At the mBEEF level, LiScPdGe (space group P4222, no. 93) shows a density of states within about 0.4 eV of the Fermi energy of 0.471 states/eV per atom.
At the HSE06 level, TiWAl10 (space group P312) (+1.5% biaxial strain in the (0001) plane, other dimensions held) shows a density of states within about 0.4 eV of the Fermi energy of 0.282 states/eV per atom and a spin polarisation of the electronic states near the Fermi level of -36.11 %.